DFT results

formula & space group & method & remark & excess enthalpy over a mechanical mixture of Imma Ba₂Sb₂O₇ and Imma Ba₂As₂O₇ [meV atom⁻¹] \\
\hline
orthorhombic Ba₂SbAsO₇ & Imma, no. 74 & GGA-PBEsol & doubtful: the cell and its end members may not have kept one structure & -25.82 \\